With PET-OMat-S (machine-learned potential), we obtain for NiAu2CuSn2 (Immm, orthorhombic) (under uniaxial strain of +1.5% in the [001] direction) a volume per atom of 18 Å^3/atom.
Calculations on W4SiGe7 (Imm2, orthorhombic) with PBEsol yield a compression modulus of 196 GPa.